{"compound": "a rearranged form of bare C54-TiSi2(001), after adsorbing 3.8 O per nm²", "system": "1.57 nm² cell", "method": "RPBE//r2SCAN+rVV10", "remark": "a rebuilt layer, which a real surface needn't reach", "surface work function [eV]": 4.34, "Δφ vs. the unmodified surface [eV]": 0.04}
{"compound": "bare Ni(111)", "system": "ordered monolayer of the phosphonic acid C7H9O3P (R-PO(OH)2 → RPO3H* + ½ H2, R = benzyl), 3.85 molecules per nm², 2 per cell", "method": "rev-vdW-DF2", "remark": "this kind of calculation missed its lab check", "film thickness from the topmost atom of the uncoated substrate to the topmost atom of the monolayer, ignoring hydrogen [angstrom]": 7.2}